When triclinic YO2 (P-1, no. 2) is calculated with DFT (r2SCAN), the phonon cut-off frequency ν_max is 1161 cm⁻¹, the arithmetic mean of the phonon frequencies is 328 cm⁻¹, the Debye characteristic temperature from the first moment of the phonon spectrum is 630 K, the width of the largest phonon bandgap is 535 cm⁻¹, the zero-point energy is 61.0 meV per atom and the specific isochoric heat capacity c_v at T = 298 K is 0.496 J/g·K.